{"compound": "LaYAl2S6", "space_group": "R32, no. 155", "system": "biaxially strained by -2.4% in the (0001) plane", "method": "DFT (PBEsol)", "lattice constant a [Å]": 6.513, "length of lattice vector c [Å]": 15.50, "crystal density [g/cc]": 4.148, "mean nearest-neighbour distance [Å]": 2.417, "shortest bond length from Y to its first coordination sphere [Å]": 2.643, "distance from Y to its farthest first-shell neighbor [Å]": 2.643}